formula & system & method & remark & enthalpy relative to the separated reactants at 298 K [kJ/mol] \\
\hline
product complex of the gas-phase ligand exchange Pt(MeCp)(CH3)3 + BH3 → PtH(MeCp)(CH3)2 + BH2CH3 & spin singlet & PBE0-D3(BJ)//ωB97X-D3(BJ) & not checked against measurements & -100.6 \\
reactant complex of the gas-phase reaction Ru(EtCp)(dmpd) + C6H5OH → Ru(OC6H5)(EtCp) + Hdmpd & singlet; second reactant: a molecular model of a phenolic hydroxyl; surface modeled: an oxidised carbon mask, or a resist; Hdmpd: 2,4-dimethyl-1,3-pentadiene, dmpd: 2,4-dimethylpentadienyl & r2SCAN-D4//ωB97X-D3(BJ) & not checked against measurements & -37.8 \\
entrance-channel complex of the gas-phase WO$_2$Cl$_2$ + N$_2$H$_4$ → WO$_2$(NH$_2$NH)Cl + HCl protolysis & spin singlet & r2SCAN-D4//ωB97X-D3(BJ) & not checked against measurements & -100.7 \\
ligand-exchange intermediate for MoOF$_4$(g) + AlH$_3$(g) → MoH(O)F$_3$(g) + AlH$_2$F(g) & singlet spin state, old bonds retained alongside the new & PBE0-D3(BJ)//ωB97X-D3(BJ) (ωB97X-V for some structures) & not checked against measurements & -129.0 \\